We ran DFT-r2SCAN on Zn5Ga2Al2 (Imma) and found that its mean Bader basin volume (Zn) is 16.8 Å³, its mean Bader basin volume (Ga) is 17.8 Å³ and its mean Bader basin volume (Al) is 13.1 Å³.
When Ca2MgGe2O7 (P-421m) is calculated with DFT-r2SCAN, the mean Bader basin volume (Ca) is 12.8 Å³, the mean Bader basin volume (Mg) is 4.8 Å³, the mean Bader basin volume (Ge) is 8.3 Å³ and the mean Bader basin volume (O) is 16.7 Å³.